Simulation summary

Compound	Case	Method	Local magnetic moment on the Mn solute [μ_B]
Mn_Sc at the Σ3 (112)[1-10] STGB in L1₂ Al3Sc	0.61 at/nm² of solute	DFT (LDA)	2.01
substitutional Mn on the Si sublattice at the Σ9 (221)[1-10] symmetric tilt boundary in fluorite CoSi2	2.36 at/nm² of solute	DFT (LDA)	1.43